DFT results

Formula	Space group	Case	Functional	Remark	Result
amorphous In-Ga-Zn oxide (In:Ga:Zn = 4:2:3)	-	O atom (bonded to 1 In, 1 Ga and 2 Zn at 1.87 to 2.31 Å), defect-free, quenched sample 4	r2SCAN with semicore states	such values missed their lab check; a learned potential made the glass	¹⁷O quadrupole coupling C_Q (eQV_zz/h) 2.93 MHz
amorphous HfO2 with 6.7 OH per nm²	-	Cl atom (in ClMoO2; bonded to Mo; accepting an H bond from O) of the adsorbed product of the step O-H* + MoO2Cl2 → O-MoO2Cl* + HCl, coverage 0.84 per nm²	r2SCAN ΔSCF on r2SCAN+rVV10 geometries	not checked against measurements; one small patch, and a learned potential made the glass; the product may have lower forms	Cl 2p3/2 binding energy shift relative to Cl bonded to Mo in gas-phase MoO<sub>2</sub>Cl<sub>2</sub> -3.35 eV; Cl 2p3/2 CLS in the initial-state approximation, relative to Cl bonded to Mo in isolated MoO<sub>2</sub>Cl<sub>2</sub> molecules -2.22 eV; core-hole screening part of the Cl 2p3/2 CLS relative to Cl bonded to Mo in an isolated MoO<sub>2</sub>Cl<sub>2</sub> molecule -1.13 eV
InGaZnO<sub>4</sub> in a low-density amorphous state at 5.53 g/cm³	-	O atom (neighbours Ga at 1.86 Å (which has 4 O), Zn at 1.94 Å (4 O), Zn at 2.06 Å (4 O), Zn at 2.09 Å (5 O); 2.32 Å from the defect) at an O vacancy (charge +2; the missing O was bonded to 1 In and 3 Zn; nearest metals Zn at 2.1 Å, In at 2.2 Å, Zn at 2.7 Å, Zn at 2.8 Å and Ga at 3.3 Å)	LAK ΔSCF on r2SCAN geometries	not checked against measurements; a learned potential made the glass; without the cell's charged background, about 0.2 eV higher per unit of positive charge	oxygen 1s core-level binding energy minus its mean value in the film without defects 0.88 eV
bare Cu(111)	-	reaction [C5H7O2]* + Ta(NMe2)5 → NMe2* + [C5H7O2]Ta(NMe2)4* (Ta(NMe2)5 = pentakis(dimethylamido)tantalum) at a full inhibitor layer of acetylacetone (enol) (bound by Hacac → C5H7O2* + ½ H2; 2.7 per nm²), 1.48 nm² cell	rev-vdW-DF2//r2SCAN+rVV10	not checked against measurements; from a constrained structure, not a true saddle	E<sub>TS</sub> − E(separated reactants) 1.04 eV; ΔE‡ (from the adsorbed state) 1.61 eV
cyclo-C(CH<sub>3</sub>)(O)CHCHCHCHCH adsorption structure on Mo(110)	-	-	rev-vdW-DF2	-	Bader charge on the adsorbate (net) -1.63 e; ΔΦ upon adsorption (1 adsorbate per 1.12 nm²) -0.77 eV; harmonic ν<sub>max</sub> of the adsorbate 3052 1/cm
(110)-oriented rutile TiO<sub>2</sub> with a bare surface	-	etch step Cl2(g) → Cl (on 1 O) + Cl (on 1 Ti) (Cl2 breaking its Cl-Cl bond), 1.15 nm² cell	transition-state theory on r2SCAN+rVV10	not checked against measurements; sensitive to the slab's thickness	base-10 logarithm of the forward rate per unoccupied site in s⁻¹, from the gas at 1 Torr, 25 °C 0.5; base-10 logarithm of the forward rate per unoccupied site in s⁻¹, from the gas at 1 Torr, 250 °C 1.0; base-10 logarithm of the forward rate per unoccupied site in s⁻¹, from the gas at 1 Torr, 600 °C 1.5; log10 of the first-order rate constant in s⁻¹ for reaction of the adsorbed reactant at 25 °C 1.4; log10 of the first-order rate constant in s⁻¹ for reaction of the adsorbed reactant at 250 °C 5.8; log10 of the first-order rate constant in s⁻¹ for reaction of the adsorbed reactant at 600 °C 8.1
Al(111) (clean surface)	-	surface Al atom (bonded to 9 Al, and to Hf of the adsorbate; level with the adsorbate-free surface's top heavy atom; one of 2 alike) beside intact adsorbed HfCl4, coverage 0.91 per nm²	r2SCAN on r2SCAN+rVV10 geometries	-	Bader effective charge of aluminum in the ground state -0.13 e; q<sub>Bader</sub>(Al) with the core hole (hole charge included) -1.57 e
amorphous In-Ga-Zn oxide (In:Ga:Zn = 2:1:1)	-	In atom (with a share of the trapped electrons; neighbours O at 2.09, 2.20, 2.21 and 2.30 Å; nearest metal In at 2.90 Å; 2.8 Å from the defect) at an O vacancy holding one H (charge -1; as H on metal; the missing O was bonded to 3 In and 1 Zn; nearest metals Zn at 1.9 Å, In at 2.2 Å, In at 2.2 Å, In at 2.8 Å and Zn at 3.5 Å)	r2SCAN meta-GGA	a learned potential made the glass; it may ionize in a larger cell; metals trap two of the electrons, and in HSE06 such forms are almost never as stable as charge +1	increase in s-electron count within the atomic sphere relative to the same atom without the defect 0.10
Si–Si bond hydrolysis by liquid water at the (100)-like SiHF-Si edge site of the H-terminated Si10 cage cluster	-	3 further explicit waters, in pure water, associative path	ωB97M-V/SMD//B3LYP-D4	this method missed its lab check; the change with temperature is unreliable	ΔG‡ at 80 °C (maximum rise in G from the reactants or any prior minimum) 82.0 kJ mol⁻¹; per-bond log10 TST rate (rate in s⁻¹) in water alone at T = 80 °C 0.7; ΔG‡ at 160 °C (maximum rise in G from the reactants or any prior minimum) 95.5 kJ mol⁻¹; per-bond log10 TST rate (rate in s⁻¹) in water alone at T = 160 °C 1.4
TiN(100) (clean surface)	-	F atom (bonded to Ti of the surface) of reacted HF (split into F (on Ti) and H (on Ti)), coverage 0.86 per nm²	RPBE ΔSCF on r2SCAN+rVV10 geometries	its lab check passed, but had no case like this; other products may be lower	F 1s core-electron binding energy (CEBE) from E<sub>F</sub> on a scale anchored to one measured line 683.92 eV
surface-fluorinated β-Ga<sub>2</sub>O<sub>3</sub>(010), 11.6 F nm⁻²	-	reaction Ga* + 3 F* + 3 H2O(g) → Ga vacancy + Ga(OH)3(g) + 3 HF(g) at a top Ga atom (originally bonded to 3 F and 2 O), 1.37 nm² cell	HSE06-D3(BJ)//r2SCAN+rVV10	r2SCAN+rVV10 missed its lab check on which materials etch; the surface is metastable, as it has a lower form	energy of the overall reaction per atom removed 4.96 eV
gas-phase reaction [ZrBr4]2 → 2 ZrBr4	-	-	PBE0-D3(BJ)	not checked against measurements	heat of dissociation at 298 K 34.6 kJ mol⁻¹; ΔS(298 K, 1 bar) for the reaction 151 J/(mol K)
S substituting for Al at the metastable form of the coincidence interface of Al-terminated θ-CuAl2(001) with Ta-terminated WC-type TaN(0001)	-	one solute atom per 1.08 nm², matched at 3:15 surface cells, rotated by 15°, TaN strained by 0.1% and -3.7%	RPBE	the same calculation in r2SCAN missed its lab check; an idealized interface, with no sites tried inside the TaN; the clean interface may be only metastable; the fracture surfaces are metastable; the conductor would break within itself first	change in ideal work of separation per segregant atom, Rice-Wang thermodynamic model, segregant on the TaN fracture surface (negative if embrittling) -3.51 eV
a-InGaZnO (In:Ga:Zn = 1:3:6)	-	Zn atom (neighbours O at 1.90, 1.93, 1.99 and 2.06 Å; nearest metal Ga at 2.71 Å; 4.25 Å from the defect) at an O vacancy (charge +1; the missing O was bonded to 2 Ga and 2 Zn; nearest metals Ga at 1.9 Å, Zn at 2.4 Å, Zn at 2.4 Å, Ga at 2.7 Å and Ga at 3.5 Å)	HSE06 on r2SCAN geometries	not checked against measurements; a learned potential made the glass; the isotropic part lacks core polarization; this form is never the stable one in HSE06	isotropic part of the ⁶⁷Zn hyperfine interaction 5.1 MHz; smallest-magnitude principal component of the zinc-67 hyperfine interaction 4.6 MHz; intermediate-magnitude principal component of the zinc-67 hyperfine interaction 4.8 MHz; ⁶⁷Zn hyperfine tensor eigenvalue of greatest magnitude 5.9 MHz
β-Si3N4	P63/m	interstitial C, charge +1, C1 symmetry, local vibrational mode: the 2nd highest of 2, mostly of atoms other than the defect's C, in a phonon gap	r2SCAN meta-GGA	its lab check passed, but had no case like this; may lie within the host's longitudinal optical band	harmonic frequency 753 1/cm
fcc Rh(111)/bcc Ta(110)/fcc Rh(111) sandwich with 2 atomic layers of Ta	-	listed from the bottom up, matched at 11:9:11 surface cells, strained by up to 0.4%, each crystal's close-packed rows turned from the last one's by 5° then 5°, the two leads aligned	r2SCAN meta-GGA	an idealized interface	vertical distance between the facing atomic planes of Ta and the Rh below it 2.20 Å; minimum Rh-Ta distance between the bottom Rh layer and the Ta layer 2.58 Å
the reaction C2H2* → CHC* + H* on Si-terminated C54-TiSi2(111)	-	-	harmonic transition-state theory on rev-vdW-DF2	this method missed its lab check on barriers	log10 of the forward rate constant in s⁻¹ at 200 °C -3.7; log10 of the forward rate constant in s⁻¹ at 300 °C -0.7; log10 of the forward rate constant in s⁻¹ at 400 °C 1.4; log10 of the backward rate constant in site⁻¹ s⁻¹ at 300 °C and unit coverages 3.2; log10 of the reaction probability per gas-surface collision at 300 °C 0.0
Si(111), with one CH3 on each top Si atom	-	recoil ejection of Si from the surface, kick along the outward normal to the Si atom, which has 4 Si-Si bonds to the surface and lies 3.09 Å below the highest atom, 1.15 nm² cell at 0 K, one trajectory after a recoil of 16.5 eV	r2SCAN molecular dynamics	-	peak magnitude of the restoring force acting on the Si recoil 6.33 eV/Å; Si rise at F<sub>max</sub> 1.96 Å; angle between the flight direction and the surface normal as the Si comes clear 42 °; tangential kinetic energy of the silicon atom as it breaks free of the surface 0.19 eV; lattice kinetic energy as the departing Si atom clears the slab 4.75 eV; maximum atomic displacement in the slab as the Si atom clears the surface 2.26 Å
the gas-phase dissociation FeCpH(CO) → FeCpH + CO	-	-	ωB97M-V//ωB97X-D3(BJ)	not checked against measurements	bond dissociation energy at 0 K 0.70 eV
splitting of surface-bound MoCl<sub>5</sub> into adsorbed MoCl<sub>4</sub> and one chlorine adatom on the silicon-terminated (112) face of tetragonal MoSi<sub>2</sub> precovered with 19.4 molybdenum atoms per square nanometer	-	1.24 nm² cell	harmonic transition-state theory on r2SCAN+rVV10//rev-vdW-DF2	the same calculation in rev-vdW-DF2 missed its lab check on clean surfaces' barriers; the surface itself rearranges; the layer rearranges into a lower form than its reference; an adsorbed state may be short-lived; it may split as it lands; the saddle has no imaginary mode on a rigid slab; may be too fast, as any rise to the separated fragments isn't counted; further bonds break past the saddle	log10 of the forward rate constant in s⁻¹ at 200 °C 10.2; log10 of the forward rate constant in s⁻¹ at 300 °C 10.6; log10 of the forward rate constant in s⁻¹ at 400 °C 11.0
the aqueous cleavage of the Si-O bond of Si(OH)2-O in the ring Si(OH)2O(SiH2O)4 (a cluster model of SiO2) by water	-	3 further explicit waters, in pure water, associative path	r2SCAN-D4/SMD//B3LYP-D4	this method missed its lab check	ΔG‡ at 25 °C (maximum rise in G from the reactants or any prior minimum) 69.3 kJ mol⁻¹; per-bond log10 TST rate (rate in s⁻¹) in water alone at T = 25 °C 0.7
the gas-phase reaction Al(CH3CH(CH2)CH3)2Cl → AlH(CH3CH(CH2)CH3)Cl + CH3C(CH2)CH3	-	-	RPBE//PBE0-D3(BJ)	the same calculation in ωB97M-V missed its lab check on main-group barriers	ΔH‡(298 K), single step 100.4 kJ mol⁻¹
B-ditantalum pentoxide	C2/c	palladium at an interstitial site (Pd<sub>i</sub>)	G0W0 from r2SCAN + r2SCAN relaxation energies	a lower state may be missing; less sure for a partly filled d or f shell; an unsure finite-size correction; the host's gap is unsure; not converged with the cell's size; not checked against measurements	(4+/3+) level relative to the valence band maximum 1.73 eV
polar orthorhombic (Pca21) Hf<sub>0.5</sub>Zr<sub>0.5</sub>O<sub>2</sub> with Ti on 6.25% of the cation sites	-	(001) film at +1% biaxial strain, one quasi-random Hf15Zr15Ti2O64 cell, single domain, axis 1 the long one and 3 along the polarization as counted from fluorite	r2SCAN meta-GGA	not checked against measurements	piezoelectric stress constant e33 -1.96 C/m²; piezoelectric stress constant e31 -3.43 C/m²; piezoelectric stress constant e32 -2.15 C/m²; piezoelectric stress constant e15 -0.65 C/m²; piezoelectric stress constant e24 0.58 C/m²